Within DFT (PBEsol), GaAlIn2N4 (Pc) is found to have a volume of 13.0 Å³/atom.
Ge2PbSi (No. 25) (in the SnSiGe2 lattice) was studied in GAM, where its density of states within about 0.2 eV of the Fermi level equals 0.058 states/eV per atom.
Within GAM, Mn3Co (Pm-3m) (remark: doubtful) is found to have a mean Fermi velocity of 2.541 10⁵ m/s, a shear modulus (Hill average) of 150.7 GPa, a Young's modulus (Hill average) of 380.1 GPa, an elastic constant C11 of 364.7 GPa, an elastic constant C12 of 215.8 GPa and an elastic constant C44 of 240.7 GPa.
Within DFT (PBEsol), N4Sc2SnZn (No. 6) (remark: doubtful) is found to have a mean electronic relative permittivity of 7.203 and a long-wavelength refractive index (mean over directions) of 2.684.
Ni2RuTi (No. 123) was studied in DFT (PBEsol), where its lowest optical phonon at the zone centre (negative if imaginary) equals 186.9 cm⁻¹, its resistivity from phonons at 300 K (in the basal plane) equals 28.54 μΩ cm, its resistivity from phonons at 300 K (along c) equals 17.74 μΩ cm, its electron-phonon coupling constant λ equals 0.400 and its electrons' mean free path at 300 K equals 3.882 nm.
Within r2SCAN meta-GGA, BrClSr (No. 166) (biaxially strained by +1% in the (11-20) plane, cell otherwise fixed) is found to have a mean distance to the nearest neighbour of 3.042 Å, a shortest distance from Cl to its first shell of neighbours of 2.986 Å and a longest distance from Cl to its first shell of neighbours of 3.116 Å.
Within PET-OMat-S (machine-learned potential), Co2GeRuSi2 (No. 99) is found to have a bulk modulus of 176 GPa.
Within DFT-LDA, Ga3BAsSb2P (Pm) is found to have a formation energy of -0.02 eV/atom.